Computed values

Al₄P₃As (Pm)
functional: PET-MAD-S 1.6+D3(BJ) (machine-learned potential)
ΔH_f: -0.68 eV atom⁻¹

Ni₄AgCuIn₂ (Pm)
functional: DFT (r2SCAN)
density of electronic states g(E) within roughly 0.2 eV on either side of the Fermi level: 0.497 states/eV per atom

Hf₄ZrS₁₀, two-dimensional structure, +2% in-plane uniaxial strain perpendicular to the shortest lattice vector
functional: PET-MAD-S 1.6 (machine-learned potential)
strain energy: 3.428 meV atom⁻¹
uniaxial stress (tension positive): 1.404 N/m

Ba₂SnO₄ (I4/mmm)
functional: DFT-PBE
lattice parameter a: 4.224 Å
cell parameter along the c axis: 13.44 Å
calculated density: 6.335 g/cc
⟨d_NN⟩: 2.263 Å
measured: a = 4.14, c = 13.295 Å (K2MgF4 type); Ba2SnO4 (I4/mmm): density = 6.4 g/cm³ (nanostructure, experimental, nanocrystalline powder, hydrostatic in toluene)

rock-salt CaS (Fm3̄m), (001) biaxial strain, ε = +0.75%
functional: DFT-PBE
hole effective mass m_h* harmonically averaged over directions: 0.508 mₑ
strain energy: 0.999 meV atom⁻¹
mean in-plane stress (negative in compression): 0.987 GPa

InAlO3 (R3m)
functional: DFT-PBE
remark: without LO-TO splitting
highest Γ-point phonon frequency: 630 cm-1

Ni₃Au₃Sn₂ (Pm)
functional: DFT-PBEsol
ΔH_f: -0.09 eV atom⁻¹

rock-salt SrS (Fm-3m), at 3 GPa
functional: PBE+D3
average electron effective mass: 0.43 mₑ